Calculated properties

We ran DFT (LDA) on Ga4NP2Sb (space group P3m1) and found that its density of states within about 0.2 eV of the Fermi energy is 0.121 states/eV per atom.
We ran DFT (PBEsol) on HfGe2 (space group Cmcm) (+1% uniaxial strain along [001]) and found that its density of states within about 0.2 eV of the Fermi energy is 0.265 states/eV per atom, its energy difference ΔE with respect to the unstrained lattice is 0.871 meV atom⁻¹ and its axial stress under uniaxial loading (tensile positive) is 1.645 GPa.
When the magnesium zirconium nitride MgZr3N (space group Pmmm, no. 47) (at a pressure of 4 GPa) is calculated with DFT (PBEsol), the density of states within about 0.2 eV of the Fermi energy is 0.593 states/eV per atom.
When intermetallic TaPt (space group Pmma, no. 51) is calculated with DFT (r2SCAN), the density of states within about 0.2 eV of the Fermi energy is 0.770 states/eV per atom, the mean carrier speed at the Fermi energy is 4.052 10⁵ m/s, the shear modulus (VRH average) is 103.6 GPa, the Young's modulus (Voigt–Reuss–Hill average) is 275.0 GPa, the Poisson's ratio (Voigt–Reuss–Hill average) is 0.327 and the isotropic aggregate V_P is 4.579 km s⁻¹.